Q: What does G₀W₀@r2SCAN give for Ti₁₂GeW₂O₃₂ (C2, #5)?
A: The computed band gap by G0W0 is 2.50 eV.